According to HISS, the point defect Fe_{In} in cubic indium oxide (on the In site with 6 O neighbours at a mean 2.18 Å, net spin 3 μB at charge +2 and 4 μB at charge +1, in a metastable form at charge +1) (remark: a lower electronic state was found; such values missed their lab check) has a vertical emission energy if radiative (electron capture at charge +2) of 1.91 eV. According to DD-r2SCAN, the point defect Mo_{i} in monoclinic hafnium oxide (P21/c) (net spin 0 μB at charge +6 and 1 μB at charge +5) (remark: an unsure charge correction; such values missed their lab check) has a vertical emission energy if radiative (electron capture at charge +6) of 5.02 eV. According to DFT-r2SCAN, interstitial H next to interstitial O in alpha-quartz SiO2 (P3221) (net spin 1 μB at charge 0 and 0 μB at charge -1, in a metastable form at charge -1) (remark: such energies were too low in their lab check) has a vertical emission energy if radiative (electron capture at charge 0) of 2.29 eV, a vertical photoionization energy (electron release from charge -1) of 5.90 eV, a vertical emission energy if radiative (hole capture at charge -1) of 0.71 eV and a vertical photoionization energy (hole release from charge 0) of 4.32 eV. At the DFT-r2SCAN level, the point defect Se_{N} in β-silicon nitride (P63/m) (on the N site with 3 Si neighbours at a mean 1.74 Å, net spin 1 μB at charge -2 and 0 μB at charge -3) (remark: it has rearranged away from the named sites; one charge is never the lowest (negative U); such energies were too low in their lab check) shows a vertical emission energy if radiative (electron capture at charge -2) of 0.11 eV, a vertical photoionization energy (electron release from charge -3) of 2.46 eV, a vertical emission energy if radiative (hole capture at charge -3) of 2.52 eV and a vertical photoionization energy (hole release from charge -2) of 4.88 eV. According to DFT-r2SCAN, the point defect Si_{Zr} in monoclinic zirconia (P21/c) (net spin 0 μB at charge 0 and 1 μB at charge -1, in a metastable form at charge 0) (remark: the host also self-traps holes; such energies were too low in their lab check) has a vertical emission energy if radiative (hole capture at charge -1) of 1.89 eV. At the DFT-r2SCAN level, a Ge_{C}-v_{C} pair in cubic diamond (carbon) (net spin 2 μB at charge 0 and 1 μB at charge -1) (remark: such energies were too low in their lab check) shows a vertical emission energy if radiative (electron capture at charge 0) of 2.80 eV, a vertical photoionization energy (electron release from charge -1) of 2.87 eV, a vertical emission energy if radiative (hole capture at charge -1) of 1.48 eV and a vertical photoionization energy (hole release from charge 0) of 1.55 eV. According to DFT-HSE06, the point defect Mg_{Si} in 4H-silicon carbide (P63mc) (on the quasi-cubic site of Si, net spin 3 μB at charge +1 and 2 μB at charge 0) (remark: such energies were too low in their lab check) has a vertical emission energy if radiative (electron capture at charge +1) of 2.49 eV, a vertical photoionization energy (electron release from charge 0) of 3.12 eV and a vertical photoionization energy (hole release from charge +1) of 0.65 eV. According to HISS, Li on Ga's site in β-Ga2O3 (C2/m) (on the Ga site with 4 O neighbours at a mean 1.84 Å, net spin 1 μB at charge -1 and 0 μB at charge -2, in a metastable form at charge -2) (remark: such values missed their lab check) has a vertical emission energy if radiative (electron capture at charge -1) of 1.40 eV and a vertical photoionization energy (electron release from charge -2) of 4.41 eV. According to HISS, the point defect Si_{P} in zinc-blende indium phosphide (net spin 1 μB at charge 0 and 0 μB at charge -1) (remark: such values missed their lab check) has a vertical emission energy if radiative (electron capture at charge 0) of 1.14 eV and a vertical photoionization energy (hole release from charge 0) of 0.59 eV. At the HISS level, As on Ga's site in wurtzite GaN (P63mc) (net spin 1 μB at charge +1 and 0 μB at charge 0) (remark: one charge is never the lowest (negative U); such values missed their lab check) shows a vertical emission energy if radiative (electron capture at charge +1) of 0.09 eV, a vertical photoionization energy (electron release from charge 0) of 2.68 eV, a vertical emission energy if radiative (hole capture at charge 0) of 1.38 eV and a vertical photoionization energy (hole release from charge +1) of 3.97 eV. According to DFT-HSE06, a Ga_{Si}-Pt_{Si} pair in diamond cubic silicon (Fd-3m) (net spin 1 μB at charge 0 and 0 μB at charge -1) (remark: the spin is unsure; such energies were too low in their lab check) has a vertical emission energy if radiative (electron capture at charge 0) of 0.21 eV, a vertical photoionization energy (electron release from charge -1) of 0.57 eV, a vertical emission energy if radiative (hole capture at charge -1) of 0.57 eV and a vertical photoionization energy (hole release from charge 0) of 0.93 eV. At the HISS level, the point defect In_{As} in CuAu-I ordered In0.5Ga0.5As (net spin 1 μB at charge +1 and 0 μB at charge 0) (remark: such values missed their lab check) shows a vertical emission energy if radiative (electron capture at charge +1) of 0.35 eV, a vertical photoionization energy (electron release from charge 0) of 0.88 eV, a vertical emission energy if radiative (hole capture at charge 0) of 0.07 eV and a vertical photoionization energy (hole release from charge +1) of 0.59 eV.